First-principles data

orthorhombic Ca₃GeSe₄ (space group Pmm2) / r2SCAN and r2SCAN+rVV10 / largest linear electro-optic coefficient: 106 pm/V / largest EO figure of merit n³r: 2525 pm/V / maximum electro-optic figure of merit n³r/ε (ε along the field): 64.8 pm/V
tetragonal LaN₄PZn₂ (space group I4̄2m) / r2SCAN / largest linear electro-optic coefficient: 1.94 pm/V / largest EO figure of merit n³r: 31.8 pm/V / maximum electro-optic figure of merit n³r/ε (ε along the field): 1.78 pm/V
rhombohedral CaFNSr (space group R3m) / r2SCAN / largest linear electro-optic coefficient: 5.96 pm/V / largest EO figure of merit n³r: 52.4 pm/V / maximum electro-optic figure of merit n³r/ε (ε along the field): 3.03 pm/V
AgZn2GaS4 (space group I-42m) / r2SCAN / largest linear electro-optic coefficient: 2.59 pm/V / largest EO figure of merit n³r: 36.6 pm/V / maximum electro-optic figure of merit n³r/ε (ε along the field): 4.14 pm/V
orthorhombic Cu₃S₂TaTe₂ (space group Cmm2) / r2SCAN / largest linear electro-optic coefficient: 1.69 pm/V / largest EO figure of merit n³r: 33.0 pm/V / maximum electro-optic figure of merit n³r/ε (ε along the field): 4.12 pm/V
beta-B₄CaO₇ / r2SCAN / largest linear electro-optic coefficient: 1.25 pm/V / largest EO figure of merit n³r: 6.56 pm/V / maximum electro-optic figure of merit n³r/ε (ε along the field): 0.64 pm/V
BeSO4 (space group I-4) / r2SCAN / largest linear electro-optic coefficient: 0.69 pm/V / largest EO figure of merit n³r: 2.47 pm/V / maximum electro-optic figure of merit n³r/ε (ε along the field): 0.57 pm/V
orthorhombic Ca₃P₄ (space group Fdd2) / r2SCAN / largest linear electro-optic coefficient: 2.48 pm/V / largest EO figure of merit n³r: 74.8 pm/V / maximum electro-optic figure of merit n³r/ε (ε along the field): 4.54 pm/V
cubic AlAs₈Ga₇ (space group F4̄3m) / r2SCAN / largest linear electro-optic coefficient: 2.46 pm/V / largest EO figure of merit n³r: 91.4 pm/V / maximum electro-optic figure of merit n³r/ε (ε along the field): 6.98 pm/V / refractive index n: 3.335
wurtzite CdS (space group P63mc) / r2SCAN and r2SCAN+rVV10 / largest linear electro-optic coefficient: 3.05 pm/V / largest EO figure of merit n³r: 38.8 pm/V / maximum electro-optic figure of merit n³r/ε (ε along the field): 4.27 pm/V
tetragonal AgBiO₈Se₂ (space group I4̄) / r2SCAN / largest linear electro-optic coefficient: 7.47 pm/V / largest EO figure of merit n³r: 75.0 pm/V / maximum electro-optic figure of merit n³r/ε (ε along the field): 2.22 pm/V
tetragonal FInO₂Sn (space group P4mm) / r2SCAN and r2SCAN+rVV10 / largest linear electro-optic coefficient: 5.36 pm/V / largest EO figure of merit n³r: 47.1 pm/V / maximum electro-optic figure of merit n³r/ε (ε along the field): 6.19 pm/V
orthorhombic N₂O₃Zr₃ (space group Cmc2₁) / r2SCAN / largest linear electro-optic coefficient: 4.49 pm/V / largest EO figure of merit n³r: 52.1 pm/V / maximum electro-optic figure of merit n³r/ε (ε along the field): 2.45 pm/V
monoclinic AgS₂Sb (space group C2/c) / r2SCAN / largest linear electro-optic coefficient: 0.00 pm/V / largest EO figure of merit n³r: 0.00 pm/V / maximum electro-optic figure of merit n³r/ε (ε along the field): 0.00 pm/V
monoclinic Ag₂CdSe₃SiTe (space group Cm) / r2SCAN and r2SCAN+rVV10 / largest linear electro-optic coefficient: 7.23 pm/V / largest EO figure of merit n³r: 164 pm/V / maximum electro-optic figure of merit n³r/ε (ε along the field): 15.3 pm/V
tetragonal La₂O₈Ti₂Zn (space group P4̄m2) / r2SCAN / largest linear electro-optic coefficient: 0.99 pm/V / largest EO figure of merit n³r: 10.6 pm/V / maximum electro-optic figure of merit n³r/ε (ε along the field): 0.67 pm/V